Simulation summary

## CaLaFe2O6 (R32, no. 155), La(Ca)⁰ center, 40-atom cell
HSEsol results
net spin moment of the cell: 37 μB
largest spin moment on one atom: 3.946 μB

## Tl3TeO3F3 (R3, no. 146), Cd(Tl) center (next to 3 F and 3 O), 1 in 9
r²SCAN+rVV10 results
net spin moment of the cell: 1 μB
largest spin moment on one atom: 0.228 μB

## TiVO4 (P2_1/m, no. 11), Br(O) center (site 4 of 4), 1 in 16
r2SCAN results
net spin moment of the cell: 5 μB
largest spin moment on one atom: 1.453 μB

## SrGa2O4 (Ama2, no. 40), N(O) center (site 1 of 3), 1 in 24
r2SCAN results
net spin moment of the cell: 1 μB
largest spin moment on one atom: 0.657 μB